DFT results

Compound	Symmetry	Case	Method	Remark	Result
CH at an selenium site in freestanding monolayer 2H-WSe2	-	-	rev-vdW-DF2	a shallow level, mostly set by the cell's size; depends on the cell's size; such values missed their lab check	charge-state transition level (0/−) referenced to the VBM 0.42 eV; charge-state transition level (0/−) under the CBM 1.18 eV; Fermi-level position of the 0/-1 charge-state transition, with the vacuum level as zero -4.90 eV
2H-WS2	P63/mmc, No. 194	point defect Mg_i	HSE	a lower state may be missing; a less sure level; may be too deep; a charge may not be stable; this method missed its lab check	charge-state transition level (2+/+) referenced to the VBM 1.10 eV; charge-state transition level (2+/+) under the CBM 0.49 eV; charge-state transition level (+/0) referenced to the VBM 1.33 eV; charge-state transition level (+/0) under the CBM 0.26 eV
InGaZnO4	P2/m, No. 10	point defect Re_Ga, ordered cations, ground-state configuration in each charge state	HSE	not checked against measurements	charge-state transition level (4+/3+) referenced to the VBM 0.53 eV; shift per unit pressure of the (+4/+3) defect level measured from the valence band edge, E_T − E_V -48 meV/GPa; d[E_C − ε(+4/+3)]/dP 71 meV/GPa
ceria (CeO2)	Fm-3m	Zn on Ce's site	G0W0@r2SCAN + r2SCAN relaxation energies	r2SCAN misplaces the host's 4f levels; a charge may not be stable; the host's gap may be too narrow; the carriers probably lie mostly on the host's atoms; not converged with the cell's size; not checked against measurements	charge-state transition level (3+/2+) referenced to the VBM 0.65 eV
sapphire (Al2O3)	-	(Cl_O–O_i) defect complex, lowest formation energy configuration for each q	r²SCAN	not checked against measurements	charge-state transition level (+/−) referenced to the VBM 2.96 eV; shift per unit pressure of the (+1/-1) defect level measured from the valence band edge, E_T − E_V 0 meV/GPa; d[E_C − ε(+1/-1)]/dP 49 meV/GPa
GeSi3	P-4m2	Li on Ge's site, an ordered alloy	DD-RSH-CAM	this method missed its lab check	charge-state transition level (+/0) referenced to the VBM 0.12 eV; charge-state transition level (+/0) under the CBM 0.77 eV; charge-state transition level (0/−) referenced to the VBM 0.47 eV; charge-state transition level (0/−) under the CBM 0.42 eV
anosovite-type Ta3N5	-	point defect P_N, 8f Wyckoff site, 4 Ta neighbours, mean distance 2.12 Å	HSE	an unsure finite-size correction	charge-state transition level (6+/4+) referenced to the VBM 1.37 eV; charge-state transition level (6+/4+) under the CBM 0.90 eV
β-Si3N4	P63/m, No. 176	(P_Si–P_Si) defect complex, lowest formation energy configuration for each q	DD-r2SCAN	the pair may not be bound; not checked against measurements	charge-state transition level (2+/0) referenced to the VBM 3.49 eV; shift per unit pressure of the (+2/0) defect level measured from the valence band edge, E_T − E_V 13 meV/GPa; d[E_C − ε(+2/0)]/dP 1 meV/GPa
cubic Y2O3	-	point defect Si_O	r2SCAN with HSE06 band edges	an unsure finite-size correction; a charge may not be stable; the host's gap may be too narrow	charge-state transition level (6+/5+) referenced to the VBM 1.98 eV; charge-state transition level (6+/5+) under the CBM 3.67 eV
Rh-for-Pd substitution in suspended single-layer penta-PdS2	-	-	dielectric-dependent range-separated hybrid r2SCAN	such values missed their lab check	charge-state transition level (0/−) referenced to the VBM 1.91 eV; charge-state transition level (0/−) under the CBM 0.85 eV; Fermi-level position of the 0/-1 charge-state transition, with the vacuum level as zero -4.62 eV
4H-SiC	P63mc, No. 186	(V_C–V_C) defect complex, lowest formation energy configuration for each q	r²SCAN	not checked against measurements	charge-state transition level (2+/+) referenced to the VBM 0.93 eV; shift per unit pressure of the (+2/+1) defect level measured from the valence band edge, E_T − E_V -6 meV/GPa; d[E_C − ε(+2/+1)]/dP 8 meV/GPa
antimony adatom on free-standing single-layer 1T-SnS2	-	-	rev-vdW-DF2	its spin or shape changed in this method; such values missed their lab check	charge-state transition level (2+/+) referenced to the VBM 0.04 eV; charge-state transition level (2+/+) under the CBM 1.44 eV; Fermi-level position of the +2/+1 charge-state transition, with the vacuum level as zero -6.90 eV